Simulation summary

HSE06 run on h-BN, B-B pair (B_N–B_N), at the measured lattice, charge -1, spin 1/2, about Cs symmetry, nucleus: N with 3 B at 1.44 to 1.45 Å, 3.61 Å from the atom with the most spin, mean of 2 alike finished: isotropic ¹⁴N hyperfine coupling a = 1.37 MHz, axial ¹⁴N hyperfine coupling b (A∥ = a + 2b) = 0.44 MHz, quadrupole coupling eQVzz/h of ¹⁴N = -0.14 MHz, field-gradient asymmetry η = 0.20, net spin on the atom (in its Voronoi cell) = 0.009 electrons, net s spin on the atom (in its PAW sphere) = 0.001 electrons
PBEsol ΔSCF on r2SCAN+rVV10 geometries run on clean (0001) surface of β-Si3N4, Hf atom (bonded to 4 N, and to 3 N of the surface) of intact adsorbed Hf(NEtMe)4, at a coverage of 0.67/nm² (remark: not checked against measurements; the surface is metastable, as it has a lower form; partly dissociated, with a bond stretched by over 18%; less sure, as electrons probably drifted into a level that the hole pulls down; less sure for a transition metal in a compound) finished: core-level Hf 4f7/2 binding-energy shift (relative to Hf bonded to 4 N in gaseous Hf(NEtMe)4) = 1.89 eV
r2SCAN+rVV10//rev-vdW-DF2 run on SiH3CH3 adsorbed on Si-terminated MnP-type RhSi(011) (axes b < a < c) precovered with 4.4 CH2CHCH2 per nm², periodic surface cell of 1.58 square nanometres (remark: the same calculation in rev-vdW-DF2 missed its lab check on clean surfaces; it binds differently on the clean surface) finished: change in adsorption energy from the clean surface (positive if weaker) = 0.28 eV
r²SCAN run on trigonal Ta2N (P-3m1, No. 164), freestanding 1.24-nm-thick (10-10)-oriented thin film, 14-layer slab, Ta-terminated on both sides, outermost Ta–Ta interlayer spacing 0.89 Å before relaxation (remark: not checked against measurements; magnetic here, unlike the bulk, perhaps spuriously) finished: excess energy over the bulk crystal (0 K, surplus atoms referred to Ta metal) = 0.366 eV/atom, excess energy per nominal surface area (0 K, surplus atoms referred to Ta metal) = 2.73 J/m²
r2SCAN with semicore states run on a-In–Ga–Zn–O with cation ratio In:Ga:Zn = 5:1:3, O atom (bonded to 3 In and 1 Zn at 1.91 to 2.38 Å), quenched structure 5, no defects (remark: such values missed their lab check; a learned potential made the glass) finished: quadrupole coupling C_Q of ¹⁷O = 1.84 MHz
HSE06-D3(BJ)//r2SCAN+rVV10 run on adsorbate-free β-Ga2O3(010), etch step SF4(g) → F (on 2 Ga) + SF3 (on 1 O) (SF4 breaking its S-F bond), lateral cell size: 1.37 nm² (remark: not checked against measurements; the surface is metastable, as it has a lower form) finished: reaction energy (from the separated reactants to the product) = -2.13 eV
harmonic transition-state theory on optB88-vdW//rev-vdW-DF2 run on loss of the acetylacetonate ligand from Ir(acac)(CO)2* to give Ir(CO)2* + acac* on Ir(211) bearing 4.4 preadsorbed Al per nm², 1.82 nm² cell, acac: acetylacetonate (remark: the same calculation in rev-vdW-DF2 missed its lab check on clean surfaces' barriers; an adsorbed state may be short-lived; no saddle, as the path falls straight to the products; may be too fast, as any rise to the separated fragments isn't counted) finished: log10 of the forward rate constant in s⁻¹ (200 °C) = 10.7, log10 of the forward rate constant in s⁻¹ (300 °C) = 10.8, log10 of the forward rate constant in s⁻¹ (400 °C) = 10.9
r2SCAN+rVV10 run on PtSSe (S-Pt-Se from the bottom) on HfS2 bilayer sliding from AbC AcB to AbC BaC stacking, stacking sequence read from the bottom up, capital letters denote anions, lattice-matched by strain (remark: not checked against measurements) finished: interlayer binding energy (in AbC AcB stacking) = 17.93 meV/Å², sliding barrier (out of AbC AcB stacking) = 20.24 meV per unit cell, sliding barrier per area (out of AbC AcB stacking) = 1.787 meV/Å², sliding barrier (out of AbC BaC stacking) = 11.14 meV per unit cell, peak interlayer shear stress (out of AbC AcB stacking) = 389 MPa
transition-state theory on r2SCAN+rVV10 run on otherwise uncovered silicon (001) surface with 2×1 periodicity, reaction SiH3* → SiH2* + H* (decomposition of an adsorbed fragment; the group's H moves to a surface Si atom that is three or more bonds from its site, and its Si atom bonds to a surface Si atom that is two bonds from its site) at the two atoms of one dimer (Si-SiH3 and Si-H), 2.36 nm² simulation cell (remark: this method missed its lab check on barriers; a bare dimer is flat rather than buckled in some state; a spin crossing wasn't calculated) finished: log10 of the rate constant of crossing the barrier in s⁻¹ (400 °C) = 6.7, log10 of the rate constant of crossing the barrier in s⁻¹ (600 °C) = 8.0, log10 of the rate constant of crossing the barrier in s⁻¹ (800 °C) = 8.9, log10 of the rate constant of crossing the barrier in s⁻¹ (1000 °C) = 9.5
r2SCAN + harmonic transition-state theory run on V_O near the a-Al2O3/a-SiO2 interface, 1.2 Å into the amorphous Al2O3 from interface 2, total charge +1, reaction: H in the O vacancy → the vacancy + H on a nearby anion (remark: one path at one site in one model; may include a change elsewhere in the stack; more than one step, with one saddle converged; only H's modes are counted; no tunnelling; not checked against measurements) finished: kinetic isotope effect on the forward rate, hydrogen over deuterium (at 125 °C) = 2.1, kinetic isotope effect on the forward rate, hydrogen over deuterium (at 400 °C) = 1.7, kinetic isotope effect on the reverse rate, hydrogen over deuterium (at 125 °C) = 3.8, kinetic isotope effect on the reverse rate, hydrogen over deuterium (at 400 °C) = 2.4
r²SCAN run on Bi-doped ZnO (P63mc, 2.78% of Zn sites substituted, 1.2×10²¹ cm⁻³), non-SOC calculation, ordered array of neutral impurities, host at its undoped r2SCAN lattice constants (remark: not checked against measurements) finished: shift of the valence band edge on doping (aligned at the host's cores) = 0.002 eV, spectral weight kept by the valence band edge = 90 %, share of the valence band edge on Bi = 0.0 %, shift of the conduction band edge on doping (aligned at the host's cores) = 0.362 eV, spectral weight kept by the conduction band edge = 73 %, share of the conduction band edge on Bi = 6.9 %
ωB97M-V/SMD//B3LYP-D4 run on reaction H2O2 + Ti(OH)3(OTiF2(OH)) → TiF2(OH)(OOH) + Ti(OH)4 in aqueous solution, non-ionized species at 1 mol·L⁻¹ in pure water, solvent not modeled explicitly (remark: checked against only a few measurements) finished: Gibbs energy of reaction at 25 °C = 10.4 kJ/mol, electronic energy of reaction = 25.8 kJ/mol
r2SCAN+rVV10 run on clean (110) surface of GaAs, reaction Ga(CH3)3(g) → Ga(CH3)2* + CH3* (dissociative adsorption; Ga(CH3)2 goes to the As atom and CH3 to the Ga atom) at two top atoms that face each other across a trough (bare Ga and bare As), 1.35 nm² simulation cell finished: length of the new Ga-As bond in the product = 2.49 Å, length of the new C-Ga bond in the product = 2.02 Å
PBEsol ΔSCF on r2SCAN+rVV10 geometries run on adsorbate-free W (110) facet, Cl atom (in Cl3W; bonded to W, and to W of the surface; one of 2 alike) of the adsorbed product of the step WCl4* → WCl3* + Cl* (earlier: WCl5 dissociates at its bond to Cl), at a coverage of 0.88/nm² (remark: not checked against measurements; the product may have lower forms) finished: core-level Cl 2p3/2 binding-energy shift (relative to Cl bonded to H in gaseous HCl, after adding the adsorbate-free surface's work function) = -3.75 eV
PBE0-D3(BJ)//ωB97X-D3(BJ) run on post-reactive complex for WBr5 + AlI3 → WBr4I + AlBrI2 (ligand exchange, gas phase), multiplicity = 2 (remark: not checked against measurements; strong spin-orbit coupling is left out) finished: enthalpy at 298 K relative to the separated reactants = -109.7 kJ/mol
G0W0@ωB97X-D3(BJ)//ωB97X-D3(BJ) run on gaseous AlMe3(OMe2), name: (dimethyl ether)trimethylaluminium (remark: not checked against measurements) finished: binding energy of occupied level 2 (counted from the highest, with levels of like energy grouped) = 11.5 eV, binding energy of occupied level 3 (counted from the highest, with levels of like energy grouped) = 12.3 eV, binding energy of occupied level 4 (counted from the highest, with levels of like energy grouped) = 12.9 eV, binding energy of occupied level 5 (counted from the highest, with levels of like energy grouped) = 13.2 eV, binding energy of occupied level 6 (counted from the highest, with levels of like energy grouped) = 14.3 eV, binding energy of occupied level 7 (counted from the highest, with levels of like energy grouped) = 14.8 eV